First-principles data

formula, symmetry, method, result
monoclinic Cu2Al2Te3S, C2, r²SCAN+rVV10 and r²SCAN, second-order elastic constant C46 0.1 GPa
orthorhombic Gd7LuO12, I212121, r²SCAN and HSE06, second-order elastic constant C11 210 GPa; second-order elastic constant C12 111 GPa; second-order elastic constant C13 111 GPa; second-order elastic constant C22 212 GPa; second-order elastic constant C23 111 GPa; second-order elastic constant C33 212 GPa
monoclinic CaLaCrMoO6, Pc, r²SCAN+U and HSE06, second-order elastic constant C11 285 GPa; second-order elastic constant C12 167 GPa; second-order elastic constant C13 115 GPa; second-order elastic constant C22 273 GPa; second-order elastic constant C23 107 GPa; second-order elastic constant C33 342 GPa
monoclinic AgInTeS, Cc, r²SCAN+rVV10 and r²SCAN, second-order elastic constant C46 -1.2 GPa
monoclinic BaGaAlO4, C2, r²SCAN, second-order elastic constant C44 50.5 GPa; second-order elastic constant C55 47.9 GPa; second-order elastic constant C66 31.6 GPa; second-order elastic constant C15 15.5 GPa; second-order elastic constant C25 -2.8 GPa; second-order elastic constant C35 6.3 GPa
monoclinic LaMoO4Br, Pc, r²SCAN, second-order elastic constant C46 0.0 GPa
MgCd2S3, Cmc21, r²SCAN, second-order elastic constant C11 85.8 GPa; second-order elastic constant C12 50.9 GPa; second-order elastic constant C13 43.8 GPa; second-order elastic constant C22 85.8 GPa; second-order elastic constant C23 44.1 GPa; second-order elastic constant C33 92.8 GPa
ordered inverse spinel magnesium gallate, P4122, r²SCAN, second-order elastic constant C11 351 GPa; second-order elastic constant C12 92.0 GPa; second-order elastic constant C13 152 GPa; second-order elastic constant C33 290 GPa; second-order elastic constant C44 130 GPa; second-order elastic constant C66 70.1 GPa